PBEsol on HSE06 geometries gives the (V_{Ga}–V_{N}) defect complex in GaN (charge +3, spin 3/2, about Cs symmetry, nucleus: Ga with 4 N at 1.93 to 1.94 Å, 1.94 Å from the atom with the most spin, mean of 2 alike, the higher in isotropic coupling's size of 2 such) (remark: a state with opposed spins is lower; the ground state is unsure; the isotropic part lacks core polarization) a Fermi contact term for ⁶⁹Ga of -30.9 MHz and an axial hyperfine coupling constant b of ⁶⁹Ga (with A∥ = a + 2b) of -0.76 MHz.
PBEsol on HSE06 geometries gives the point defect Zn_{Ga} in monoclinic Ga2O3 (charge 0, spin 1/2, on the Ga site with 4 O at a mean 1.84 Å, about Cs symmetry, nucleus: Ga with 4 O at 1.83 to 1.87 Å, 4.43 Å from the atom with the most spin, mean of 2 alike) (remark: the isotropic part lacks core polarization) a Fermi contact term for ⁶⁹Ga of -5.73 MHz and an axial hyperfine coupling constant b of ⁶⁹Ga (with A∥ = a + 2b) of 0.63 MHz.
DD-PBE0 on HSE06 geometries gives the (V_{Ga}–H_{i}) defect complex in ZnGaInO4 [P2/m] (Ga and Zn ordered in rows, charge -1, spin 1/2, about C1 symmetry, nucleus: Ga with 5 O at 1.89 to 2.15 Å, 3.86 Å from the atom with the most spin) (remark: this charge is never the stable one; the isotropic part lacks core polarization) a Fermi contact term for ⁶⁹Ga of -12.5 MHz and an axial hyperfine coupling constant b of ⁶⁹Ga (with A∥ = a + 2b) of 1.53 MHz.